La3CuGeS7 in P63, No. 173 (on the lattice of La3CuPbS7) was studied in DFT-r2SCAN, where its electron effective mass m* equals 0.85 m_0.
Within PBE0, RuS2 in Pnnm, No. 58 is found to have a theoretical band gap of 2.35 eV. In experiments on RuS2 (Pa-3), the band gap is 1.3 eV (indirect).
HfMnSb in P4/nmm, No. 129 was studied in DFT (LDA), where its electronic density of states near the Fermi level (within about 0.2 eV) equals 0.565 states/eV per atom.
Zr4RuAlC2 in P-6m2 (at 12 GPa) was studied in DFT (LDA), where its electronic density of states near the Fermi level (within about 0.2 eV) equals 0.604 states/eV per atom.
TaFeNi2 in P4/mmm, No. 123 was studied in OFR2, where its theoretical band gap equals 0.00 eV.
Ta2WMoSe8 in P-6m2, No. 187 (+0.8% uniaxial strain along [11-20]) was studied in rev-vdW-DF2, where its theoretical band gap equals 0.00 eV.
Within OFR2, TaCu5 in P-62m is found to have a theoretical band gap of 0.00 eV.
Within DFT-r2SCAN, MgCdZn2O4 in R3m, No. 160 (+2% biaxial strain in the (11-20) plane) is found to have an a-axis length of 3.325 Å, a lattice parameter c of 33.64 Å, a crystal density of 5.231 g/cm3, an average nearest-neighbour interatomic distance of 2.003 Å, a minimum first-shell distance around O of 1.958 Å and a distance from oxygen to the furthest atom in its first coordination sphere of 2.232 Å.